Relaxed structures from a DFT study of these cases:
- tricarbonyl(trimethylenemethane)ruthenium adsorbed on a full inhibitor layer of 1,3-diisopropylimidazol-2-ylidene (bound by IiPr + H* → C9H17N2*; 0.7 per nm²) on amorphous SiO2 with 4.1 OH per nm²
- the reaction O-H* + Ru(tmm)(CO)3 → O-Ru(CO)3(tmm·H)* (Ru(tmm)(CO)3 = tricarbonyl(trimethylenemethane)ruthenium) at a full inhibitor layer of 1,3-diisopropylimidazol-2-ylidene (bound by IiPr + H* → C9H17N2*; 0.7 per nm²) on amorphous SiO2 with 4.1 OH per nm²
- the reaction Ru(tmm)(CO)3 → Ru(tmm)(CO)2* + CO (Ru(tmm)(CO)3 = tricarbonyl(trimethylenemethane)ruthenium) at a full inhibitor layer of 1,3-diisopropylimidazol-2-ylidene (bound by IiPr + H* → C9H17N2*; 0.7 per nm²) on amorphous SiO2 with 4.1 OH per nm²

They can include metastable forms and reference structures, such as a clean host or a free molecule. Learned potentials proposed many of the starting structures, and made any amorphous part.

A slab (C16H34N2O63RuSi29), relaxed in r2SCAN+rVV10 with the first 34 atoms held:
145
Lattice="12.0481 0 0 -0.1842 12.0409 0 0 0 27.5" pbc="T T F"
H 6.495 8.504 6
H 1.397 2.37 6.221
H 5.891 4.253 6.189
H 11.44 11.547 6.235
O 0.269 11.591 6.618
O 0.771 2.226 6.933
O 8.161 3.645 7.092
H 10.633 4.226 7.212
Si 6.606 3.958 7.436
Si 6.571 8.685 7.449
Si 0.771 0.764 7.654
O 7.192 10.182 7.743
H 2.94 4.14 7.884
Si 9.444 3.98 8.027
O 5.941 2.668 8.148
O 7.549 7.546 8.092
O 5.076 8.57 8.086
O 2.237 0.405 8.21
O 6.488 5.182 8.481
O 9.145 0.083 8.704
O 11.695 0.874 8.784
O 9.067 5.368 8.81
O 3.884 10.753 8.875
O 9.703 2.679 8.951
Si 7.654 6.183 8.968
Si 7.948 10.878 9
Si 3.326 0.06 9.347
Si 10.2 1.178 9.301
Si 4.285 9.267 9.312
O 8.806 9.659 9.647
O 2.968 8.441 9.835
O 6.863 11.426 10.101
O 5.329 9.28 10.562
O 2.308 11.819 10.685
Si 3.022 4.294 9.33
O 3.019 5.889 9.471
O 4.469 1.164 9.66
Si 5.369 2.511 9.668
O 4.389 3.744 9.994
O 1.812 3.588 10.149
O 7.303 6.425 10.529
Si 2.845 7.024 10.575
O 6.531 2.606 10.807
O 10.356 1.09 10.898
Si 9.178 9.456 11.219
O 1.395 6.8 11.268
O 11.726 3.271 11.53
O 10.662 9.987 11.504
O 4.121 7.039 11.593
Si 1.287 3.313 11.657
O 8.985 7.944 11.714
Si 7.105 11.499 11.704
O 9.045 3.182 11.755
Si 10.449 2.36 11.908
Si 4.968 8.404 11.914
O 7.998 0.854 12.019
Si 7.623 2.425 11.999
Si 7.651 7.05 11.977
Si 1.997 0.29 12.132
O 8.149 10.341 12.112
O 1.957 1.928 12.225
O 0.313 11.809 12.328
O 6.403 7.982 12.505
O 1.662 4.585 12.629
Si 1.134 6.134 12.729
O 5.856 11.379 12.731
Si 11.43 10.587 12.789
O 3.993 9.269 12.867
O 7.904 5.984 13.142
O 11.677 6.187 13.312
O 0.288 9.355 13.318
O 2.729 11.618 13.274
O 10.723 1.827 13.396
O 7.132 2.733 13.5
H 4.509 3.55 13.514
H 4.28 5.3 13.6
O 1.954 7.159 13.713
O 10.39 11.228 13.873
Si 3.363 10.285 13.958
C 4.509 4.408 14.186
Si 1.157 8.452 14.346
H 7.907 10.277 14.268
Si 5.948 11.322 14.385
Si 10.314 0.695 14.474
H 5.518 4.489 14.595
Si 8.268 6.275 14.737
O 9.637 7.212 14.662
O 8.77 0.963 14.834
H 2.501 4.018 14.827
Si 11.126 6.618 14.819
O 7.11 10.259 14.815
Si 7.416 1.894 14.895
O 2.299 9.468 14.891
O 4.551 10.733 14.946
O 6.252 0.76 14.988
H 7.005 8.132 15.03
C 3.485 4.171 15.277
O 7.087 7.233 15.379
O 0.1 7.789 15.376
H 3.86 2.08 15.566
O 8.534 4.989 15.589
O 11.282 0.793 15.769
O 11.151 5.357 15.826
H 10.212 5.017 15.907
H 5.238 6.39 15.889
H 7.825 3.796 15.961
H 9.522 9.541 16.041
O 7.366 2.875 16.137
N 3.324 5.39 16.104
C 3.833 2.989 16.169
C 4.241 6.338 16.305
H 11.104 1.486 16.41
H 4.82 3.118 16.616
H 11.047 10.431 16.554
H 1.285 5.127 16.744
C 2.189 5.711 16.807
H 5.045 8.804 16.788
C 10.217 9.794 16.831
H 3.089 2.856 16.957
N 3.719 7.259 17.122
C 2.437 6.885 17.448
H 2.813 9.772 17.384
H 8.464 7.926 17.54
C 4.484 8.419 17.643
O 6.48 11.143 17.641
C 10.373 8.878 17.914
C 7.523 10.878 18.036
H 1.792 7.491 18.058
C 3.542 9.495 18.145
H 6.131 7.18 18.312
C 9.177 8.203 18.308
H 4.129 10.378 18.388
C 10.099 0.156 18.74
O 10.538 1.215 18.705
C 5.445 7.926 18.715
H 0.003 9.971 18.749
Ru 9.233 10.415 18.74
C 11.196 9.348 18.985
H 6.036 8.76 19.093
H 3.022 9.177 19.052
H 9.196 7.58 19.194
H 4.893 7.487 19.549
H 11.263 8.761 19.894
C 8.683 10.325 20.572
O 8.377 10.234 21.672

A slab (C16H34N2O63RuSi29), relaxed in r2SCAN+rVV10 with the first 34 atoms held:
145
Lattice="12.0481 0 0 -0.1842 12.0409 0 0 0 27.5" pbc="T T F"
H 6.495 8.504 6
H 1.397 2.37 6.221
H 5.891 4.253 6.189
H 11.44 11.547 6.235
O 0.269 11.591 6.618
O 0.771 2.226 6.933
O 8.161 3.645 7.092
H 10.633 4.226 7.212
Si 6.606 3.958 7.436
Si 6.571 8.685 7.449
Si 0.771 0.764 7.654
O 7.192 10.182 7.743
H 2.94 4.14 7.884
Si 9.444 3.98 8.027
O 5.941 2.668 8.148
O 7.549 7.546 8.092
O 5.076 8.57 8.086
O 2.237 0.405 8.21
O 6.488 5.182 8.481
O 9.145 0.083 8.704
O 11.695 0.874 8.784
O 9.067 5.368 8.81
O 3.884 10.753 8.875
O 9.703 2.679 8.951
Si 7.654 6.183 8.968
Si 7.948 10.878 9
Si 3.326 0.06 9.347
Si 10.2 1.178 9.301
Si 4.285 9.267 9.312
O 8.806 9.659 9.647
O 2.968 8.441 9.835
O 6.863 11.426 10.101
O 5.329 9.28 10.562
O 2.308 11.819 10.685
Si 3.018 4.293 9.33
O 3.008 5.888 9.475
O 4.468 1.165 9.66
Si 5.367 2.512 9.668
O 4.386 3.746 9.992
O 1.808 3.583 10.147
O 7.302 6.427 10.528
Si 2.843 7.025 10.578
O 6.526 2.611 10.809
O 10.36 1.094 10.898
Si 9.178 9.459 11.221
O 1.397 6.808 11.28
O 11.724 3.277 11.535
O 10.663 9.987 11.51
O 4.122 7.038 11.592
Si 1.286 3.313 11.656
O 8.99 7.944 11.708
Si 7.11 11.496 11.707
O 9.042 3.186 11.753
Si 10.445 2.365 11.906
Si 4.971 8.402 11.913
O 8.002 0.856 12.007
Si 7.621 2.424 11.996
Si 7.656 7.052 11.973
Si 1.996 0.289 12.132
O 8.152 10.342 12.108
O 1.952 1.926 12.225
O 0.315 11.803 12.332
O 6.404 7.976 12.507
O 1.668 4.584 12.626
Si 1.142 6.133 12.738
O 5.863 11.388 12.74
Si 11.435 10.579 12.795
O 3.995 9.269 12.866
O 7.921 5.983 13.133
O 11.689 6.178 13.331
O 0.29 9.344 13.321
O 2.731 11.62 13.272
O 10.713 1.83 13.395
O 7.134 2.723 13.501
H 4.456 3.537 13.475
H 4.272 5.291 13.581
O 1.96 7.154 13.728
O 10.408 11.221 13.892
Si 3.363 10.284 13.955
C 4.488 4.389 14.154
Si 1.163 8.45 14.356
Si 5.944 11.329 14.392
Si 10.317 0.691 14.469
H 5.505 4.442 14.547
H 7.992 10.444 14.628
Si 8.288 6.263 14.728
O 9.653 7.206 14.672
O 8.76 0.922 14.811
H 2.482 4.046 14.829
Si 11.142 6.614 14.837
Si 7.424 1.885 14.895
O 2.301 9.472 14.892
O 7.076 10.259 14.866
O 4.547 10.734 14.944
O 6.247 0.764 15.008
H 7.007 8.1 14.978
C 3.477 4.168 15.261
O 7.11 7.221 15.371
O 0.105 7.796 15.394
H 3.805 2.064 15.52
O 8.564 4.966 15.558
O 11.271 0.83 15.774
H 7.863 3.789 15.947
H 10.226 5.015 15.919
O 11.166 5.36 15.853
H 5.322 6.303 15.886
O 7.406 2.865 16.136
C 3.811 2.966 16.134
N 3.369 5.38 16.105
H 9.481 9.209 16.158
H 11.138 1.613 16.313
C 4.328 6.281 16.314
H 4.808 3.068 16.566
H 10.981 10.177 16.597
H 1.329 5.192 16.769
C 2.257 5.738 16.829
C 9.965 9.897 16.841
H 3.079 2.843 16.934
H 5.351 8.59 16.883
N 3.858 7.208 17.154
H 7.373 9.641 17.347
H 3.175 9.797 17.271
C 2.565 6.886 17.492
C 9.176 10.797 17.621
C 4.687 8.306 17.703
C 7.906 10.286 18.033
H 1.966 7.503 18.137
C 3.823 9.49 18.091
H 4.477 10.327 18.338
H 10.907 11.826 18.416
O 8.878 6.403 18.462
H 6.141 6.938 18.545
C 9.893 11.515 18.63
C 9.184 7.485 18.663
H 7.307 10.878 18.715
C 5.504 7.762 18.867
H 3.216 9.27 18.971
Ru 9.686 9.311 18.987
H 9.52 0.089 19.326
H 6.142 8.548 19.271
C 11.515 8.962 19.363
O 0.584 8.776 19.559
H 4.841 7.411 19.661
C 9.061 9.399 20.792
O 8.653 9.485 21.858

A slab (C16H34N2O63RuSi29), relaxed in r2SCAN+rVV10 with the first 34 atoms held:
145
Lattice="12.0481 0 0 -0.1842 12.0409 0 0 0 27.5" pbc="T T F"
H 6.495 8.504 6
H 1.397 2.37 6.221
H 5.891 4.253 6.189
H 11.44 11.547 6.235
O 0.269 11.591 6.618
O 0.771 2.226 6.933
O 8.161 3.645 7.092
H 10.633 4.226 7.212
Si 6.606 3.958 7.436
Si 6.571 8.685 7.449
Si 0.771 0.764 7.654
O 7.192 10.182 7.743
H 2.94 4.14 7.884
Si 9.444 3.98 8.027
O 5.941 2.668 8.148
O 7.549 7.546 8.092
O 5.076 8.57 8.086
O 2.237 0.405 8.21
O 6.488 5.182 8.481
O 9.145 0.083 8.704
O 11.695 0.874 8.784
O 9.067 5.368 8.81
O 3.884 10.753 8.875
O 9.703 2.679 8.951
Si 7.654 6.183 8.968
Si 7.948 10.878 9
Si 3.326 0.06 9.347
Si 10.2 1.178 9.301
Si 4.285 9.267 9.312
O 8.806 9.659 9.647
O 2.968 8.441 9.835
O 6.863 11.426 10.101
O 5.329 9.28 10.562
O 2.308 11.819 10.685
Si 3.013 4.294 9.331
O 3.009 5.889 9.47
O 4.469 1.165 9.662
Si 5.366 2.515 9.667
O 4.38 3.745 9.992
O 1.804 3.592 10.156
O 7.307 6.423 10.529
Si 2.844 7.024 10.574
O 6.527 2.631 10.802
O 10.362 1.092 10.897
Si 9.178 9.467 11.224
O 1.399 6.8 11.279
O 10.658 10 11.525
O 11.726 3.263 11.552
O 4.123 7.036 11.589
Si 1.286 3.31 11.666
O 8.995 7.949 11.708
Si 7.11 11.504 11.705
O 9.05 3.185 11.767
Si 10.448 2.348 11.926
Si 4.98 8.395 11.908
O 7.999 0.866 11.977
Si 7.623 2.432 11.988
Si 7.667 7.05 11.972
Si 1.994 0.291 12.128
O 8.144 10.343 12.112
O 1.967 1.928 12.23
O 0.312 11.817 12.335
O 6.41 7.969 12.502
O 1.667 4.58 12.642
Si 1.142 6.129 12.738
O 5.868 11.407 12.749
Si 11.43 10.596 12.811
O 4.014 9.265 12.869
O 7.937 5.983 13.134
O 11.689 6.192 13.333
O 0.316 9.363 13.306
O 2.731 11.612 13.264
O 10.711 1.809 13.409
O 7.114 2.718 13.492
H 4.486 3.615 13.474
H 4.234 5.364 13.541
O 1.964 7.151 13.725
Si 3.371 10.282 13.944
O 10.43 11.22 13.932
C 4.516 4.488 14.127
Si 1.172 8.455 14.338
Si 5.941 11.348 14.399
Si 10.313 0.706 14.531
H 5.549 4.593 14.464
H 7.969 10.433 14.586
O 8.702 0.839 14.723
Si 8.296 6.279 14.727
O 9.658 7.22 14.677
Si 11.147 6.636 14.836
Si 7.431 1.865 14.87
H 2.566 4.055 14.915
O 2.322 9.458 14.889
O 7.064 10.27 14.88
O 4.539 10.752 14.945
O 6.215 0.783 15.027
H 7.074 8.157 15.027
C 3.572 4.259 15.291
O 7.114 7.245 15.348
O 0.11 7.824 15.387
H 1.026 11.648 15.507
H 4.076 2.202 15.629
O 8.553 4.99 15.578
H 1.569 1.308 15.841
H 5.35 6.468 15.794
O 11.123 0.985 15.851
H 7.926 3.789 15.915
H 10.278 5.018 15.937
O 11.199 5.394 15.867
O 7.507 2.836 16.119
N 3.427 5.5 16.086
C 1.643 0.294 16.228
C 4.036 3.13 16.199
C 4.363 6.435 16.241
H 2.705 0.046 16.349
H 5.118 8.948 16.532
H 5.043 3.327 16.573
H 1.4 5.287 16.784
C 2.317 5.856 16.812
H 3.358 2.992 17.043
N 3.883 7.384 17.05
H 0.018 10.252 17.153
C 2.603 7.041 17.419
H 2.945 9.874 17.354
C 4.673 8.573 17.455
C 1.006 0.16 17.572
O 8.003 11.276 17.586
C 8.997 11.835 17.608
Ru 10.84 0.717 17.873
C 0.095 11.032 17.903
H 1.362 2.219 18.037
C 10.11 2.504 17.994
H 6.429 7.409 17.955
H 1.988 7.673 18.032
C 3.767 9.643 18.031
O 9.755 3.57 18.156
H 4.354 10.551 18.171
C 0.945 1.29 18.409
C 5.776 8.151 18.414
H 6.382 9.023 18.663
H 0.043 10.692 18.931
H 3.367 9.348 19.004
H 5.353 7.745 19.335
H 0.943 1.186 19.487
C 10.627 0.474 19.707
O 10.484 0.311 20.833

A slab (C16H34N2O63RuSi29), relaxed in r2SCAN+rVV10 with the first 34 atoms held:
145
Lattice="12.0481 0 0 -0.1842 12.0409 0 0 0 27.5" pbc="T T F"
H 6.495 8.504 6
H 1.397 2.37 6.221
H 5.891 4.253 6.189
H 11.44 11.547 6.235
O 0.269 11.591 6.618
O 0.771 2.226 6.933
O 8.161 3.645 7.092
H 10.633 4.226 7.212
Si 6.606 3.958 7.436
Si 6.571 8.685 7.449
Si 0.771 0.764 7.654
O 7.192 10.182 7.743
H 2.94 4.14 7.884
Si 9.444 3.98 8.027
O 5.941 2.668 8.148
O 7.549 7.546 8.092
O 5.076 8.57 8.086
O 2.237 0.405 8.21
O 6.488 5.182 8.481
O 9.145 0.083 8.704
O 11.695 0.874 8.784
O 9.067 5.368 8.81
O 3.884 10.753 8.875
O 9.703 2.679 8.951
Si 7.654 6.183 8.968
Si 7.948 10.878 9
Si 3.326 0.06 9.347
Si 10.2 1.178 9.301
Si 4.285 9.267 9.312
O 8.806 9.659 9.647
O 2.968 8.441 9.835
O 6.863 11.426 10.101
O 5.329 9.28 10.562
O 2.308 11.819 10.685
Si 3.017 4.293 9.331
O 3.011 5.887 9.481
O 4.469 1.164 9.659
Si 5.368 2.51 9.669
O 4.383 3.741 9.994
O 1.801 3.587 10.142
O 7.302 6.419 10.531
Si 2.842 7.027 10.579
O 6.527 2.608 10.81
O 10.354 1.087 10.9
Si 9.196 9.457 11.212
O 1.391 6.816 11.276
O 11.718 3.27 11.538
O 10.69 9.968 11.479
O 4.117 7.043 11.597
Si 1.28 3.316 11.652
O 9.001 7.939 11.699
Si 7.118 11.476 11.715
O 9.043 3.174 11.758
Si 10.446 2.351 11.917
Si 4.966 8.41 11.914
O 7.986 0.847 12.031
Si 7.619 2.416 12
Si 7.656 7.069 11.963
Si 1.991 0.296 12.127
O 8.173 10.333 12.094
O 1.952 1.933 12.219
O 0.313 11.807 12.324
O 6.402 7.979 12.5
O 1.66 4.592 12.617
Si 1.141 6.142 12.735
Si 11.426 10.583 12.776
O 5.89 11.329 12.769
O 3.991 9.275 12.867
O 7.936 6.017 13.148
O 11.69 6.185 13.343
O 0.282 9.352 13.323
O 2.731 11.634 13.265
O 10.716 1.825 13.408
H 4.422 3.615 13.434
O 7.14 2.742 13.503
H 4.305 5.37 13.595
O 1.959 7.165 13.723
O 10.364 11.223 13.827
Si 3.364 10.304 13.949
C 4.478 4.442 14.143
Si 1.17 8.47 14.35
Si 5.96 11.319 14.423
Si 10.321 0.673 14.477
H 5.489 4.437 14.554
Si 8.28 6.372 14.715
O 9.687 7.208 14.726
H 2.449 4.18 14.784
O 8.785 0.982 14.879
Si 7.423 1.913 14.906
Si 11.183 6.625 14.855
O 2.306 9.486 14.886
O 7.066 10.25 14.946
O 4.537 10.757 14.943
O 6.269 0.768 14.997
H 7.085 8.257 15.079
C 3.445 4.218 15.228
H 3.57 2.088 15.339
H 7.902 10.541 15.336
O 7.122 7.325 15.355
O 0.131 7.811 15.405
O 8.527 5.071 15.596
O 11.319 0.683 15.742
H 5.251 6.435 15.728
H 7.965 4.211 15.776
O 11.265 5.375 15.879
C 3.693 2.938 16.012
H 10.386 4.972 16.011
O 7.346 2.972 16.076
N 3.393 5.393 16.134
C 4.307 6.359 16.246
H 4.709 2.908 16.408
H 11.17 1.261 16.5
H 5.078 8.847 16.586
C 9.55 10.155 16.71
H 2.983 2.827 16.834
H 1.443 5.089 16.986
C 2.334 5.693 16.956
N 3.861 7.27 17.116
H 2.89 9.762 17.38
O 10.34 9.784 17.418
C 4.632 8.479 17.512
C 2.628 6.87 17.573
H 6.415 7.368 18.039
C 7.122 0.669 18.108
C 9.481 2.132 18.12
H 5.357 4.164 18.137
H 7.541 5.29 18.07
C 3.706 9.543 18.067
O 10.634 1.975 18.181
Ru 7.663 2.465 18.181
H 4.287 10.453 18.207
O 6.644 11.59 18.151
H 2.05 7.458 18.26
C 5.731 8.088 18.487
C 7.889 4.604 18.834
H 6.299 8.98 18.752
C 5.748 3.474 18.877
H 3.301 9.253 19.039
H 8.844 4.837 19.29
H 5.03 2.824 19.36
H 5.307 7.66 19.398
C 6.941 3.832 19.567
C 7.525 2.757 20.331
H 6.862 2.067 20.837
H 8.475 2.932 20.823

A slab (C15H34N2O62RuSi29), relaxed in r2SCAN+rVV10 with the first 34 atoms held:
143
Lattice="12.0481 0 0 -0.1842 12.0409 0 0 0 27.5" pbc="T T F"
H 6.495 8.504 6
H 1.397 2.37 6.221
H 5.891 4.253 6.189
H 11.44 11.547 6.235
O 0.269 11.591 6.618
O 0.771 2.226 6.933
O 8.161 3.645 7.092
H 10.633 4.226 7.212
Si 6.606 3.958 7.436
Si 6.571 8.685 7.449
Si 0.771 0.764 7.654
O 7.192 10.182 7.743
H 2.94 4.14 7.884
Si 9.444 3.98 8.027
O 5.941 2.668 8.148
O 7.549 7.546 8.092
O 5.076 8.57 8.086
O 2.237 0.405 8.21
O 6.488 5.182 8.481
O 9.145 0.083 8.704
O 11.695 0.874 8.784
O 9.067 5.368 8.81
O 3.884 10.753 8.875
O 9.703 2.679 8.951
Si 7.654 6.183 8.968
Si 7.948 10.878 9
Si 3.326 0.06 9.347
Si 10.2 1.178 9.301
Si 4.285 9.267 9.312
O 8.806 9.659 9.647
O 2.968 8.441 9.835
O 6.863 11.426 10.101
O 5.329 9.28 10.562
O 2.308 11.819 10.685
Si 3.017 4.291 9.331
O 3.006 5.885 9.477
O 4.469 1.164 9.659
Si 5.369 2.51 9.668
O 4.386 3.743 9.994
O 1.806 3.579 10.143
O 7.305 6.424 10.53
Si 2.842 7.025 10.577
O 6.532 2.603 10.804
O 10.354 1.088 10.9
Si 9.192 9.463 11.215
O 1.391 6.815 11.274
O 11.72 3.269 11.534
O 10.678 9.985 11.501
O 4.123 7.036 11.588
Si 1.282 3.311 11.653
O 8.998 7.946 11.706
Si 7.111 11.486 11.708
O 9.042 3.174 11.766
Si 10.447 2.353 11.918
Si 4.967 8.403 11.912
O 7.99 0.847 12.033
Si 7.616 2.417 12.003
Si 7.657 7.067 11.963
Si 1.999 0.288 12.136
O 8.161 10.336 12.102
O 1.952 1.927 12.223
O 0.321 11.798 12.355
O 6.403 7.975 12.503
O 1.662 4.591 12.614
Si 1.142 6.141 12.734
O 5.873 11.345 12.744
Si 11.415 10.588 12.806
O 3.986 9.267 12.857
O 7.942 6.005 13.135
O 11.691 6.179 13.342
O 2.751 11.628 13.268
O 10.725 1.826 13.406
H 4.387 3.755 13.382
O 0.253 9.348 13.357
O 7.115 2.738 13.498
H 4.302 5.487 13.719
O 1.956 7.168 13.719
O 10.34 11.235 13.851
Si 3.374 10.289 13.953
C 4.46 4.505 14.17
Si 1.166 8.465 14.364
Si 5.968 11.3 14.398
Si 10.318 0.699 14.496
H 5.472 4.441 14.574
H 8.015 10.397 14.586
Si 8.294 6.31 14.71
O 9.685 7.171 14.735
H 2.427 4.219 14.793
O 8.782 1.02 14.88
Si 7.395 1.91 14.904
Si 11.189 6.605 14.862
O 2.306 9.484 14.885
O 7.111 10.245 14.883
O 4.567 10.713 14.941
O 6.263 0.744 14.984
H 3.54 2.063 15.146
H 7.031 8.136 15.126
C 3.425 4.197 15.233
O 7.111 7.207 15.391
O 0.14 7.784 15.419
O 8.575 4.981 15.535
O 11.316 0.723 15.756
H 7.964 4.163 15.755
C 3.652 2.847 15.897
O 11.291 5.347 15.874
H 10.424 4.912 15.985
H 5.348 6.205 16.049
O 7.273 2.97 16.07
N 3.4 5.276 16.25
H 4.66 2.777 16.31
H 11.174 1.328 16.494
C 4.387 6.128 16.537
H 2.924 2.664 16.69
H 1.397 5.017 16.987
C 2.333 5.545 17.073
H 3.771 9.568 17.073
N 3.981 6.931 17.522
H 5.706 8.036 17.521
H 7.235 5.373 17.933
C 2.698 6.584 17.872
O 10.656 2.288 18.053
C 9.494 2.373 18.058
H 5.18 4.018 18.149
C 4.808 7.993 18.143
C 4.078 9.323 18.088
C 7.246 0.749 18.243
Ru 7.66 2.582 18.187
H 4.748 10.107 18.44
O 6.812 11.671 18.383
H 2.147 7.107 18.632
C 7.681 4.767 18.715
H 3.197 9.315 18.733
C 5.675 3.421 18.906
H 8.621 5.126 19.115
H 5.054 2.722 19.452
C 6.848 3.941 19.526
H 5.692 6.619 19.575
C 5.184 7.583 19.558
H 5.85 8.336 19.98
H 4.296 7.526 20.192
C 7.569 2.979 20.322
H 8.512 3.28 20.763
H 7 2.257 20.896

A slab (C16H34N2O63RuSi29), relaxed in r2SCAN+rVV10 with the first 34 atoms held:
145
Lattice="12.0481 0 0 -0.1842 12.0409 0 0 0 27.5" pbc="T T F"
H 6.495 8.504 6
H 1.397 2.37 6.221
H 5.891 4.253 6.189
H 11.44 11.547 6.235
O 0.269 11.591 6.618
O 0.771 2.226 6.933
O 8.161 3.645 7.092
H 10.633 4.226 7.212
Si 6.606 3.958 7.436
Si 6.571 8.685 7.449
Si 0.771 0.764 7.654
O 7.192 10.182 7.743
H 2.94 4.14 7.884
Si 9.444 3.98 8.027
O 5.941 2.668 8.148
O 7.549 7.546 8.092
O 5.076 8.57 8.086
O 2.237 0.405 8.21
O 6.488 5.182 8.481
O 9.145 0.083 8.704
O 11.695 0.874 8.784
O 9.067 5.368 8.81
O 3.884 10.753 8.875
O 9.703 2.679 8.951
Si 7.654 6.183 8.968
Si 7.948 10.878 9
Si 3.326 0.06 9.347
Si 10.2 1.178 9.301
Si 4.285 9.267 9.312
O 8.806 9.659 9.647
O 2.968 8.441 9.835
O 6.863 11.426 10.101
O 5.329 9.28 10.562
O 2.308 11.819 10.685
Si 3.019 4.296 9.332
O 3.026 5.891 9.471
O 4.471 1.163 9.661
Si 5.369 2.512 9.668
O 4.383 3.741 9.994
O 1.805 3.602 10.156
O 7.297 6.428 10.526
Si 2.852 7.024 10.576
O 6.532 2.617 10.802
O 10.361 1.092 10.899
Si 9.183 9.457 11.218
O 1.407 6.799 11.275
O 10.67 9.98 11.497
O 11.727 3.268 11.552
O 4.126 7.041 11.596
Si 1.289 3.319 11.666
O 8.99 7.941 11.705
Si 7.116 11.494 11.707
O 9.051 3.18 11.766
Si 10.452 2.352 11.92
Si 4.974 8.405 11.915
O 8 0.857 11.999
Si 7.624 2.426 11.992
Si 7.654 7.053 11.969
Si 1.992 0.295 12.128
O 8.16 10.341 12.109
O 1.962 1.931 12.224
O 0.307 11.817 12.322
O 6.408 7.982 12.507
O 1.665 4.586 12.645
Si 1.143 6.138 12.736
Si 11.441 10.579 12.779
O 5.878 11.38 12.752
O 4.002 9.275 12.87
O 7.915 5.975 13.123
O 11.681 6.208 13.303
O 0.324 9.356 13.286
O 2.723 11.622 13.268
O 10.718 1.808 13.408
O 7.127 2.724 13.495
H 4.458 3.451 13.616
H 4.256 5.207 13.635
O 1.96 7.156 13.73
O 10.406 11.199 13.879
Si 3.359 10.292 13.951
C 4.479 4.336 14.252
Si 1.166 8.461 14.343
Si 5.943 11.336 14.403
Si 10.306 0.662 14.473
H 5.495 4.419 14.644
H 7.97 10.4 14.625
Si 8.287 6.264 14.711
O 9.638 7.22 14.651
O 8.74 0.896 14.779
Si 11.132 6.643 14.806
Si 7.424 1.879 14.88
H 2.475 4.004 14.941
O 2.307 9.472 14.894
O 7.06 10.266 14.916
O 4.536 10.754 14.944
O 6.232 0.776 15.01
H 7.031 8.106 15.055
C 3.469 4.157 15.368
O 7.094 7.192 15.367
O 0.085 7.827 15.368
O 8.579 4.971 15.551
H 3.841 2.079 15.724
O 11.214 0.761 15.805
O 11.172 5.38 15.812
H 7.89 3.782 15.922
H 10.238 5.016 15.858
H 5.286 6.336 15.882
O 7.439 2.859 16.124
N 3.343 5.412 16.147
C 3.817 3.006 16.298
C 4.291 6.333 16.306
H 11.038 1.489 16.407
H 4.924 8.939 16.458
H 4.808 3.153 16.734
H 1.298 5.248 16.796
C 2.215 5.814 16.817
H 3.085 2.905 17.1
N 3.797 7.321 17.061
C 2.498 7.013 17.393
C 4.566 8.537 17.408
H 2.828 9.829 17.451
O 10.54 3.034 17.813
H 6.39 7.417 17.764
H 7.782 5.56 17.859
H 1.877 7.666 17.976
C 3.681 9.567 18.076
H 4.268 10.472 18.235
C 5.776 8.166 18.257
H 7.018 3.979 18.374
H 6.395 9.047 18.426
C 10.59 3.94 18.483
C 7.358 4.966 18.663
H 3.33 9.218 19.051
H 5.403 7.882 19.277
O 3.485 4.406 19.415
C 4.373 5.118 19.592
H 8.544 7.182 19.638
C 7.779 5.189 20.002
Ru 5.925 6.102 20.008
C 8.105 6.522 20.379
H 6.588 3.517 20.737
C 6.965 4.503 20.981
H 8.35 6.731 21.412
C 5.226 6.891 21.574
H 7.157 4.682 22.032
O 4.851 7.272 22.592
